Computed values

At the r²SCAN with half a core hole level, an O atom (neighbours Ga at 1.84 Å (which has 4 O), Zn at 1.95 Å (4 O), In at 2.12 Å (5 O)) in InGaZnO₄ (amorphous, quench rate = 3 K/ps) (defect-free, quenched sample 7, 1 eV broadening, energy scale calibrated to ZnO's measured peak) (remark: such values missed their lab check; a learned potential made the glass) shows an oxygen K-edge photoabsorption onset (defined by σ reaching 0.25 Mb) of 531.69 eV, an intensity-weighted mean energy of the O K-edge absorption (528–548 eV) of 538.95 eV, a position of the 1st of 2 absorption peaks at the O K edge of 535.8 eV and an O K-edge photoabsorption peak location (no. 2 of 2) of 538.9 eV.